At the PBEsol level, V in dilute solid solution in orthorhombic Ti₂Ge₃Si (C222₁) shows a ΔH_sol(V on Ti site) of -0.89 eV, a solution energy of V on the Ti site at saturation of 0.43 eV and a ΔV per V-for-Ti substitution of -4.1 Å3.